Computed values

V5Mo (P-3m1), under biaxial strain of +2.4% in the (0001) plane by DFT-HSE06 (remark: without LO-TO splitting) → top optical phonon 300 cm-1
palladium tetrafluoride (Fdd2), under biaxial strain of +1.6% in the (001) plane by DFT-PBEsol (remark: without LO-TO splitting) → top optical phonon 658 cm-1